Simulation summary

* substrate-free ultrathin film of anatase-type TiO2 (parent space group I41/amd, (101) orientation, 6 cation layers), (2×1) surface supercell, unpassivated, 2 Nd_Ti + 1 V_O per 39 Å², dopants in the top cation layer: r2SCAN+rVV10 (remark: not checked against measurements) average effective coordination number of Nd 5.3, average bond length around neodymium 2.333 Å, average q_Bader(Nd) 2.19 e, nearest-neighbor Nd–Nd distance 3.64 Å, shortest Nd–vacancy distance d(Nd–V_O) 0.40 Å, bond-vector change averaged over bonds far from the dopants 0.02 Å